Calculated properties

[r2SCAN+rVV10] amorphous SiO2 surface with an OH density of 4.1 nm⁻², reaction O-H* + MoO2Cl2 → O-MoO2Cl* + HCl at a full inhibitor layer of pyridine (bound by pyridine → pyridine*; 2.1 per nm²), less one molecule per cell,, 1.45 nm² cell (remark: one patch of a glass that a learned potential made; the slab has a lower form): reacting H-Cl distance at the transition state = 1.46 Å, reacting Mo-O distance at the transition state = 2.03 Å, reacting O-H distance at the transition state = 1.31 Å, reacting Mo-Cl distance at the transition state = 2.91 Å